## YAcCs$_{2}$S$_{4}$ in P2/m, arsenic-on-sulfur substitution (As$_\text{S}$) (next to 2 Ac and 1 Y), site fraction 1/16
GGA-PBEsol results
computed widest gap near the Fermi level: 1.288 eV
computed gap between filled and empty levels: 0.098 eV